DFT results

Within vdW-DF2, a neutral Pd-on-Zn antisite (site 2 of 3) in MgPd4Zn3 in P4/mmm (32-atom cell, from the pure elements) (remark: doubtful: it includes the strain energy of another functional's geometry) is found to have a defect formation energy of 0.36 eV.
NaRhF6 in Fm-3m, cubic was studied in r2SCAN+rVV10, where its density of states within about 0.2 eV of the Fermi energy equals 0.932 states/eV per atom, its near-EF spin polarization equals -100 % and its highest spin magnetic moment among all atomic sites equals 1.088 μ_B.
VGa4 in Im-3m, cubic was studied in DFT (r2SCAN), where its cell parameter a equals 5.757 Å, its volumetric mass density equals 5.740 g/cm3, its average nearest-neighbor distance equals 2.493 Å and its mean separation ⟨d⟩ between gallium and its 2 closest neighbors equals 2.493 Å.
Within HISS+SOC, the (010) surface of Cu2CdGeS3Te in Cm (15.8 Å film) is found to have an IP of 6.45 eV.